compound  space group  case  method  substitution energy [eV]
CsLi₂YBr₆  P1, no. 1  point defect Cd(Li) (site 2 of 2), 1 out of 6  MACE-MPA-0 (machine-learned potential)  2.7